First-principles data

| Compound | Space group | System | experimental value | Theory | Result |
|---|---|---|---|---|---|
| FeB-type LaSi | Pnma | no spin | LaSi (Pnma): density 5.43 g/cm³ (X-ray) | r²SCAN | theoretical density 5.36 g cm⁻³; E_coh per atom 5.09 eV/atom; density of states at the Fermi level 0.814 per eV per atom |
| α-aluminum hydride | - | - | density 1.477 g/cm³ (α), cohesive energy 2.67 eV per atom | r²SCAN | theoretical density 1.49 g cm⁻³; E_coh per atom 2.72 eV/atom |